| crystal | symmetry | case | method | remark | result |
|---|---|---|---|---|---|
| Ti$_2$PtAl$_3$ | Cmmm, No. 65 | - | EAM (force field) | doubtful: it relaxed to a cell whose proportions differ from the given one's by over 8% | mean atomic volume 16.5 Å3/atom |
| GaAl$_2$As$_2$P | Cm, No. 8 | - | DFT (r2SCAN) | - | heat of formation -0.60 eV atom⁻¹ |
| Rh2CdGa3 | Fmmm | - | DFT (PBEsol) | - | softest optical mode frequency at q = 0 (negative if unstable) 24.35 cm⁻¹ |
| TiGe | Imm2 | on the lattice of SnGe | MS2 | - | density of electronic states g(E) within roughly 0.2 eV on either side of the Fermi level 0.401 states/eV per atom; spin polarization P close to the Fermi level 42.29 %; maximum spin magnetic moment on a single atom 1.366 Bohr magnetons |
| Ta$_2$WSiC$_4$ | P3m1, No. 156 | under biaxial strain of -0.8% in the (0001) plane | OFR2 | - | mean atomic volume 12.7 Å3/atom |
| Ag$_3$TlTiS$_4$ | P-43m, No. 215 | - | DFT (r2SCAN) | - | one-third of the trace of the high-frequency dielectric tensor 5.755; orientationally averaged refractive index in the long-wavelength limit 2.399; linear birefringence (e-ray index minus o-ray index) 0.000 |
| Co$_2$Sn$_2$Ge | P-3m1, No. 164 | - | DFT (PBEsol) | - | density of electronic states g(E) within roughly 0.2 eV on either side of the Fermi level 0.596 states/eV per atom |
| L12 TiPd$_3$ | - | - | PBEsol+SOC | - | density of electronic states g(E) within roughly 0.4 eV on either side of the Fermi level 0.911 states/eV per atom |
| InAlS$_3$ | R3m, No. 160 | - | DFT (LDA) | - | heat of formation -0.90 eV atom⁻¹ |
| TiNbAu | P4/nmm | at 4 GPa | r2SCAN+SOC | - | calculated bandgap 0.00 eV |
| Zn4SnS3Se2 | Imm2 | - | DFT (PBEsol) | without LO-TO splitting | highest-frequency Γ mode without LO–TO splitting 258 cm⁻¹ |
| TaVIr$_{10}$ | C2/m, No. 12 | - | DFT (PBEsol) | doubtful: it relaxed to a cell whose proportions differ from the given one's by over 8% | K$_0$ 360 GPa |
| NbVRu$_2$ | P4/mmm, No. 123 | - | PBEsol+SOC | - | density of electronic states g(E) within roughly 0.2 eV on either side of the Fermi level 1.575 states/eV per atom |
| La$_2$Sc$_3$P$_4$As | Imm2, No. 44 | under biaxial strain of +2.4% in the (010) plane | DFT (r2SCAN) | - | mean atomic volume 23.8 Å3/atom |
| BeCd$_4$Se$_2$Te$_3$ | Cm, No. 8 | - | PBE0 | - | calculated lowest direct band-gap energy E$_{dir}$ 2.091 eV |
| CaRuGa$_2$ | P4/mmm, No. 123 | - | hybrid DFT (HSE06) | - | mean atomic volume 17.9 Å3/atom |
| AlB$_2$N$_3$ | Cmc2$_1$, No. 36 | - | GW (G₀W₀@r2SCAN) | - | calculated bandgap 6.16 eV |
| In$_6$N$_2$P$_3$As | P3m1, No. 156 | - | DFT (r2SCAN) | - | mean atomic volume 22.5 Å3/atom |
| BeCdZn$_3$Se$_5$ | Imm2, No. 44 | - | hybrid DFT (HSE06) | - | calculated bandgap 2.37 eV |
| Zr$_2$BiSb | R3m, No. 160 | uniaxial [0001] strain of -0.75% | HISS | - | density of electronic states g(E) within roughly 0.2 eV on either side of the Fermi level 0.172 states/eV per atom; Fermi-surface average of v$_F$ 3.142 10⁵ m/s |
| GdScO$_2$ | R-3m, No. 166 | - | optB86b-vdW+U | - | total magnetic moment per atom 1.75 μ_B/atom |
| SrHfV2O8 | P-3m1 | - | r2SCAN+D3(BJ) | - | heat of formation -3.06 eV atom⁻¹ |
| CaZnSn | P4/nmm | - | PET-OMAD-S (machine-learned potential) | - | G$_H$ 24.40 GPa; E$_{VRH}$ 62.42 GPa; elastic stiffness coefficient c$_{11}$ 79.46 GPa; elastic stiffness coefficient c$_{12}$ 25.38 GPa; elastic stiffness coefficient c$_{13}$ 34.33 GPa; elastic stiffness coefficient c$_{33}$ 76.54 GPa |
| LaHBrI | R3m | - | vdW-DF-cx | - | softest optical mode frequency at q = 0 (negative if unstable) 86.87 cm⁻¹ |